DFT results

## TiZrMoIr [F-43m]
LDA results
average DOS within approximately ±0.2 eV of the Fermi level: 0.813 states/eV per atom
mean Fermi speed: 3.718 10⁵ m/s

## orthorhombic Hf$_4$N [Cmmm, no. 65], lattice fixed to that of Ti$_4$N
PBEsol results
average DOS within approximately ±0.2 eV of the Fermi level: 0.560 states/eV per atom

## monoclinic IrAgCu$_3$ [Cm, no. 8], (001) biaxial strain, ε = +2.4%
PBEsol results
average DOS within approximately ±0.2 eV of the Fermi level: 0.566 states/eV per atom
ΔE vs. the undeformed cell: 16.86 meV/atom
avg. in-plane stress (+ = tension): 7.990 GPa

## orthorhombic VW$_3$CN$_3$ [Pmm2, no. 25]
r2SCAN-L results
average DOS within approximately ±0.2 eV of the Fermi level: 0.444 states/eV per atom

## YHfCu2 [P4/mmm]
PBEsol results
average DOS within approximately ±0.2 eV of the Fermi level: 1.170 states/eV per atom
mean Fermi speed: 2.476 10⁵ m/s
Hill shear modulus: 38.84 GPa
Hill-averaged Young's modulus: 103.2 GPa
elastic tensor component C$_{11}$: 133.9 GPa
elastic tensor component C$_{12}$: 86.30 GPa

## cubic Mg$_2$NiIr [Fm$\bar{3}$m, no. 225]
SCAN+rVV10 results
average DOS within approximately ±0.2 eV of the Fermi level: 0.375 states/eV per atom
mean Fermi speed: 7.084 10⁵ m/s

## tetragonal YNb$_2$Ru$_3$ [P4/mmm, no. 123]
HSE06 results
average DOS within approximately ±0.2 eV of the Fermi level: 0.704 states/eV per atom

## cubic Mg$_4$LaY [F$\bar{4}$3m, no. 216]
HSE03 results
average DOS within approximately ±0.2 eV of the Fermi level: 0.847 states/eV per atom

## P4Te3 [R-3m], at 1.5 GPa
HSE06+D3(BJ) results
average DOS within approximately ±0.2 eV of the Fermi level: 0.147 states/eV per atom

## rhombohedral VNbC$_2$ [R$\bar{3}$m, no. 166]
r2SCAN results
average DOS within approximately ±0.2 eV of the Fermi level: 0.426 states/eV per atom
mean Fermi speed: 4.901 10⁵ m/s
direction-averaged Drude plasma frequency: 5.382 eV
Drude plasma frequency for light polarized in the basal plane: 5.590 eV
c-axis unscreened plasma energy: 4.940 eV
⟨ρλ⟩ (orientational average): 9.317 10⁻¹⁶ Ω m²

## NiPt3 [Pmmm]
PBEsol results
average DOS within approximately ±0.2 eV of the Fermi level: 1.783 states/eV per atom
mean Fermi speed: 2.747 10⁵ m/s
spin polarization near the Fermi level: -23.44 %
largest on-site spin moment: 0.601 μ_B

## rhombohedral InYO$_2$ [R$\bar{3}$m, no. 166]
optB86b-vdW results
average DOS within approximately ±0.2 eV of the Fermi level: 0.211 states/eV per atom
mean Fermi speed: 5.330 10⁵ m/s